{"formula": "GaAl5As3Sb3", "sg": "Pm", "case": "neutral Al-on-Sb antisite (site 2 of 3), 48-atom cell, from the pure elements", "xc": "AM05", "remark": "doubtful: it includes the strain energy of another functional's geometry", "formation energy [eV]": 2.5}